DFT results

crystal & space group & case & experiment & theory & remark & result \\
\hline
orthorhombic Pd2Mn & Cmcm & - & Pd2Mn (orthorhombic, Pnma): ordered moment 4 μB (powder, for Mn, sample with 32 at% Mn, neutron diffraction) & LDA & not the ground state & density of states within about 0.2 eV of the Fermi energy 0.839 states/eV per atom; spin polarization P close to the Fermi level 18.45 %; largest atomic spin magnetic moment 3.694 Bohr magnetons \\
LaPO4 & I41/a & - & - & r²SCAN & - & orientationally averaged effective hole mass (harmonic average) 2.618 m_e \\
CsRb2ReO4 & I-42m & - & - & r²SCAN & - & E_form -1.8 eV/atom \\
orthorhombic HgCdS2 & Pna2_1 & - & - & DD-r2SCANH+SOC & - & calculated band gap 1.5 eV \\
tetragonal plumbic oxide & I4_1/amd & +3% (100) biaxial strain, out-of-plane dimension fixed & - & PBEsol & - & density of states within about 0.2 eV of the Fermi energy 0.731 states/eV per atom; E_strained − E_unstrained 20.39 meV atom⁻¹; direction-averaged in-plane stress σip (positive for tension) 6.159 GPa \\
monoclinic lithium ruthenate & C2/m & - & - & SOGGA11 & doubtful: it includes the strain energy of another functional's geometry & E_form -1.3 eV/atom \\
triclinic Sr10N4SeS3 & P1 & -3% (010) biaxial strain & - & AM05 & - & calculated band gap 0.8 eV \\
A15 AuNb3 & - & uniaxially strained by +1.5% along [001], zero transverse strain & - & rMS-RPBEl & - & density of states within about 0.2 eV of the Fermi energy 1.480 states/eV per atom \\
monoclinic Hg2Zn3MgTe6 & C2 & -1.6% (001) biaxial strain & - & GLLB-SC & - & calculated minimum vertical band gap 1.289 eV \\
cubic BiVO3 & Pm-3m & - & - & r2SCAN+SOC & not the ground state & density of states within about 0.2 eV of the Fermi energy 0.678 states/eV per atom; largest atomic spin magnetic moment 1.493 Bohr magnetons; magnitude of the largest atomic orbital magnetic moment 0.071 Bohr magnetons \\
H4NiO2F2 & C2/m & - & - & HSE12s & - & largest atomic spin magnetic moment 1.820 Bohr magnetons; 50th-percentile optical transition energy 19.95 eV \\
monoclinic Al5Cu3NiIr & Cm & - & - & r²SCAN & - & density of states within about 0.2 eV of the Fermi energy 0.297 states/eV per atom \\
tetragonal Pd4Sr2As3 & I-4m2 & -1% (001) biaxial strain & - & PBEsol & - & density of states within about 0.2 eV of the Fermi energy 0.511 states/eV per atom; E_strained − E_unstrained 1.901 meV atom⁻¹; direction-averaged in-plane stress σip (positive for tension) -1.288 GPa \\
HfTa2C & Cmmm & - & - & HSE06 & - & density of states within about 0.2 eV of the Fermi energy 0.377 states/eV per atom; ⟨vF⟩ 5.660 10⁵ m/s \\
tetragonal V2Si & I4/mmm & - & - & HSE06 & doubtful: it includes the strain energy of another functional's geometry & E_form -0.6 eV/atom \\
FePdNi6 & P4/mmm & - & - & PBEsol & - & density of states within about 0.2 eV of the Fermi energy 1.244 states/eV per atom; spin polarization P close to the Fermi level -68.73 %; largest atomic spin magnetic moment 2.799 Bohr magnetons; spin-orbit-induced magnetic anisotropy energy (positive for an easy axis) -0.040 meV atom⁻¹; magneto-crystalline anisotropy energy (MAE) per volume (positive values favour an easy axis) -0.581 MJ/m³; orbital magnetic moment of the most magnetic element 0.050 Bohr magnetons \\
tetragonal CuFe4Ta5 & P4/mmm & - & - & PET-OMat-S (machine-learned potential) & - & cell volume per atom 15 Å³/atom \\
cubic Cs2SiH6 & Fm-3m & uniaxial [001] strain of -1% & - & MS2 & doubtful & orientationally averaged effective hole mass (harmonic average) 2.211 m_e \\
trigonal Tm2O2Te & P-3m1 & - & - & SCAN+rVV10 & - & density of states within about 0.2 eV of the Fermi energy 1.022 states/eV per atom; spin polarization P close to the Fermi level -87.69 %; largest atomic spin magnetic moment 1.774 Bohr magnetons \\
tetragonal Ni2Pt2Co3Mn & P-4m2 & at a pressure of 12 GPa & - & HSE06 & - & total magnetic moment per atom 1.5 μ_B/atom \\
trigonal InWO4 & P-3m1 & -3% (10-10) biaxial strain & - & r2SCAN+rVV10 & - & calculated minimum vertical band gap 3.977 eV \\
hexagonal GaSn2Ti3Zr3 & P-62m & - & - & PBEsol & without LO-TO splitting & top zone-centre optical mode 293 cm^-1 \\
monoclinic PtTiHfS6 & Cm & - & - & LDA & doubtful: it includes the strain energy of another functional's geometry & E_form -1.2 eV/atom \\
tetragonal strontium metaplumbate & I4/mcm & - & - & HSE06 & - & conduction-band effective mass 0.24 m_e \\
orthorhombic NiCo5NbTi & Pmm2 & - & - & r²SCAN & doubtful & ρ 8.769 g/cm³; nearest-neighbor distance averaged over all atoms 2.516 Å; a-axis length 3.617 Å; length of lattice vector b 3.627 Å; length of lattice vector c 7.132 Å; avg. NN distance at the Ni site (12 neighbors) 2.553 Å \\
tetragonal PdRu3Ti8 & P4/mmm & - & - & HSE03 & - & cell volume per atom 15 Å³/atom \\
monoclinic MoV8Ta & C2/m & - & - & PBEsol & - & cell volume per atom 14 Å³/atom \\
trigonal Sn2AuNi9 & P-3m1 & - & - & MACE-MPA-0 (machine-learned potential) & - & elastic tensor component C11 254.9 GPa; elastic tensor component C12 139.2 GPa; elastic tensor component C13 104.5 GPa; elastic tensor component C33 275.6 GPa; elastic tensor component C44 20.62 GPa \\
CuGa3 & Cmmm & - & - & LDA & - & calculated band gap 0.0 eV \\
Mg4PdAg2 & R-3m & - & - & MACE-MPA-0 (machine-learned potential) & - & bulk modulus B0 52 GPa \\
trigonal PtAgTlF6 & P312 & - & - & r²SCAN & - & Debye characteristic temperature from elastic data 112.7 K \\
La3LuSc2O9 & P3m1 & - & - & HSE06+BSE & - & n(589 nm) with excitonic effects 2.188 \\